First-principles data

Compound	System	Functional	Remark	Single stable charge state over the full range of E_F in the Ge gap [e]
Sb incorporated in place of trivalent Ge (bonded to three Ge) near the interface of the GeO2/Ge(001) stack	Ge side of interface 2, d = 1.4 Å	r²SCAN	one site in one model; shallow levels aren't counted	0.00